First-principles data

When CaPt3B [P-6m2] is calculated with DFT (r2SCAN), the unit-cell edge length a is 5.455 angstrom, the c-axis lattice parameter is 3.004 angstrom, the ρ is 13.64 g/cc and the mean nearest-neighbour (NN) spacing is 2.357 angstrom. We ran DFT (r2SCAN) on HfSiTi [No. 129] and found that its unit-cell edge length a is 3.760 angstrom, its c-axis lattice parameter is 7.261 angstrom, its ρ is 8.232 g/cc and its mean nearest-neighbour (NN) spacing is 2.692 angstrom. When Ca$_{2}$O$_{4}$Pt [No. 65] is calculated with DFT (r2SCAN), the unit-cell edge length a is 6.782 angstrom, the lattice constant b is 9.212 angstrom, the c-axis lattice parameter is 3.229 angstrom, the ρ is 5.585 g/cc and the mean nearest-neighbour (NN) spacing is 2.141 angstrom. When NiAuSn [I4/mmm] is calculated with DFT (r2SCAN), the unit-cell edge length a is 4.062 angstrom, the c-axis lattice parameter is 12.55 angstrom, the ρ is 12.00 g/cc, the mean nearest-neighbour (NN) spacing is 2.678 angstrom, the shortest Ni–neighbor distance in the first coordination shell is 2.660 angstrom and the longest Ni–X distance (X = first-shell neighbor) is 2.872 angstrom.